crystal  case  functional  H–Sb distance (2nd to 5th nearest Sb atoms) [Å]  k_stretch(H–Sb) for the 2nd–5th closest Sb atoms to H [eV/Å²]  separation between hydrogen and its 6th closest neighboring antimony atom [Å]  H–Sb stretching force constant for the 6th nearest Sb atom [eV/Å²]
cubic AlSb  H interstitial (H(i)), charge state -1  DFT-PBEsol  3.15  0.6  3.43  0.1